Q: What does r²SCAN give for a Zn atom (bonded to 4 O; 3.09 Å from the defect) at interstitial H (charge -1; as a hydroxyl; nearest metals Ga at 2.4 Å, Ga at 2.4 Å, Zn at 2.6 Å, Zn at 3.1 Å and Zn at 3.1 Å) in non-crystalline InGaZnO4 (remark: not checked against measurements; a learned potential made the glass; metals trap two of the electrons, and in HSE06 such forms are almost never as stable as charge +1; includes a lasting rearrangement of the glass; without the cell's charged background, about 0.2 eV higher per unit of positive charge; with the core hole its sign may differ)?
A: The ΔE_B(Zn 1s, initial state) with respect to the pristine-film Zn average is -0.08 eV and the defect-induced initial-state shift in the Zn 1s binding energy of the same atom is 0.10 eV.